DFT results

an independent-particle absorption spectrum (r2SCAN, shifted to HSE06's gap) gives CsInF2 in C2/c a birefringence at 589 nm of 0.230, a refractive index at 589 nm of 1.95 and a theoretical height of the onset of absorption above the band gap of 0.19 eV. phonons alone in r2SCAN, at 300 K predicts that PrPd5Al2 in I4/mmm has a mean free path of electrons at 300 K in r2SCAN of 21.0 nm. r2SCAN gives Ba4PtS3 in Pm-3m (remark: without LO-TO splitting) a highest zone-center phonon of 173 cm⁻¹. r2SCAN predicts that CaCo2O4 in P2/m has a formation energy of -1.87 eV per atom. PET-MAD, by classical dynamics at 300 K predicts that NbW3 in Fm-3m (temperature: 1600) has a linear thermal expansion at 300 K in dynamics under a universal potential of 6.1 10⁻⁶/K. r2SCAN, for the best-conducting or the mean polarisation gives CaYNi2As2 in P63/mmc an energy of the lowest plasmon for the best-conducting or the mean polarisation of 15.19 eV. r2SCAN, of the electrons alone, at long wavelengths predicts that KScTe2 in R-3m has a birefringence of 0.605 and a refractive index of 2.667. r2SCAN gives dreyerite (bismuth vanadate) a depth of the polar well of 0.0 meV per atom and a barrier to reversing the polarisation of 0.0 meV per atom.